CaLa2Bi2 (I4/mmm) by r²SCAN+rVV10 → enthalpy of formation -1.05 eV per atom
BiTiO3Cl (C2/m) by hybrid DFT (HSE06) → enthalpy of formation -2.20 eV per atom
Rb2Ti2O5 (rubidium dititanate) (C2/m) by r²SCAN+U → enthalpy of formation -2.89 eV per atom
Mn3Al2B2 (Cmmm) by DFT (r2SCAN) → enthalpy of formation -0.35 eV per atom